Crystal & Symmetry & System & Theory & Remark & Initial-state Ti 2p binding-energy shift from the perfect crystal (mean over 4 atoms 3.0 Å from the defect's centre) [eV] & Initial-state Ti 2p binding-energy shift from the perfect crystal (mean over 2 atoms 3.7 Å from the defect's centre) [eV] & Initial-state Ti 2p binding-energy shift from the perfect crystal (mean over 2 atoms 3.8 Å from the defect's centre) [eV] \\
\hline
anatase titanium(IV) oxide & I4$_1$/amd & Ni incorporated on the Ti sublattice, net charge 0 e & r2SCAN meta-GGA & such values missed their lab check, which had only other elements; metastable, as the same atoms form a lower defect & -0.02 & 0.01 & 0.01 \\